First-principles data

Formula, Space group, Method, Electronic contribution to the dielectric constant (r2SCAN)
HgIn2S4, Fd-3m, "r²SCAN, on the structure from r²SCAN+rVV10", 7.63